TASK run on nitrogen vacancy (V_N) in the vicinity of the SiO2/GaN(1-100) interface, depth 1.7 Å in GaN from interface 1, 4 Ga nearest neighbours (remark: one site in one model; one charge is only metastable; the defect moves or rebonds away from this site; the same calculation in HSE06 missed its lab check) finished: +1/0 CTL relative to the GaN VBM = 3.62 eV
DFT-HSE06 run on an N dangling bond (backed by two Si) with S in place of the N near the interface of Si3N4 on the polar faces of GaN, 2.7 Å into the amorphous Si3N4 from interface 1, the Ga face, (0001), of GaN against Si3N4 (remark: one site in one model; a metastable level; the glass itself may hold the carrier; this method missed its lab check) finished: +1/0 CTL relative to the GaN VBM = 0.66 eV
DFT-HSE06 run on C on N's site with added H near the interface of Al2O3 on GaN(0001), distance from interface 1 1.5 Å, within GaN, (0001) Ga-face in contact with Al2O3 (remark: one site in one model; a metastable level; includes a wider rearrangement of the stack; its depth differs with its charge; this method missed its lab check) finished: +4/+3 CTL relative to the GaN VBM = 0.63 eV, +3/+2 CTL relative to the GaN VBM = 0.98 eV
TASK run on interstitial O atom near the interface of Al2SiO5 with GaN(0001), 3.1 Å into the amorphous Al2SiO5 from interface 2, the N face, (000-1), of GaN against Al2SiO5, bonded to 1 Al + 1 O at charge +1, bonded to 1 Al + 1 Si at charge -2 (remark: one site in one model; a metastable level in HSE06; includes a wider rearrangement of the stack; the defect moves or rebonds away from this site; the same calculation in HSE06 missed its lab check) finished: -1/-2 CTL relative to the GaN VBM = 0.81 eV
HISS run on Al vacancy near the interface of pseudomorphic Al0.5Ga0.5N on GaN(0001), 1.0 Å deep in Al0.5Ga0.5N, from interface 2 (N-polar (000-1) GaN against Al0.5Ga0.5N), 4-fold N coordinated (remark: one site in one model; a metastable level in HSE06; a broken-symmetry spin state; the same calculation in HSE06 missed its lab check) finished: +1/0 CTL relative to the GaN VBM = 1.35 eV
HISS run on interstitial O atom near the interface of HfO2 with GaN(0001), 1.0 Å into the amorphous HfO2 from interface 1, the Ga face, (0001), of GaN against HfO2, bonded to 2 Ga + 1 N at charge +2, bonded to 1 Ga + 2 Hf at charge -2 (remark: one site in one model; a metastable level in HSE06; the defect moves or rebonds away from this site; its depth differs with its charge; the same calculation in HSE06 missed its lab check) finished: +1/0 CTL relative to the GaN VBM = 0.93 eV